crystal; symmetry; theory; remark; result; observed
CrTlCs2F6; Fm-3m; r2SCAN+U; the magnetic order is undecided; "largest atom-resolved magnetic moment 2.42 μ_B; volume magnetization μ_0M 0.00 T; energy gain of the FM state over the most stable alternative spin configuration 0.0 meV per magnetic atom"; -
potassium manganese trichloride; Pnma; r2SCAN meta-GGA; -; "largest atom-resolved magnetic moment 4.38 μ_B; volume magnetization μ_0M 0.00 T; energy gain of the FM state over the most stable alternative spin configuration -2 meV per magnetic atom"; ordered moment 4.6 μB (α, for Mn)
PtCe2Si3; P6/mmm; r2SCAN meta-GGA; the magnetic order is undecided; "largest atom-resolved magnetic moment 0.94 μ_B; volume magnetization μ_0M 0.18 T; modulus of the electron spin polarization P(E_F) 34 %; energy gain of the FM state over the most stable alternative spin configuration 4 meV per magnetic atom"; -
GdBi; Fm-3m; r2SCAN+rVV10; -; "largest atom-resolved magnetic moment 7.10 μ_B; volume magnetization μ_0M 0.00 T; modulus of the electron spin polarization P(E_F) 0.0 %; energy gain of the FM state over the most stable alternative spin configuration -12 meV per magnetic atom"; -
Gd2H4Te; R-3m; r2SCAN meta-GGA; -; "largest atom-resolved magnetic moment 6.87 μ_B; volume magnetization μ_0M 0.00 T; energy gain of the FM state over the most stable alternative spin configuration -8 meV per magnetic atom"; -
Mn3Ni2O6; C2; r2SCAN+U; -; "largest atom-resolved magnetic moment 4.16 μ_B; volume magnetization μ_0M 0.00 T; energy gain of the FM state over the most stable alternative spin configuration -57 meV per magnetic atom"; -
Co2Ba7O10; Cmce; r2SCAN meta-GGA; -; "largest atom-resolved magnetic moment 2.59 μ_B; volume magnetization μ_0M 0.00 T"; -
CrCs2I4; P4/mmm; r2SCAN meta-GGA; -; "largest atom-resolved magnetic moment 3.70 μ_B; volume magnetization μ_0M 0.00 T; energy gain of the FM state over the most stable alternative spin configuration -4 meV per magnetic atom"; -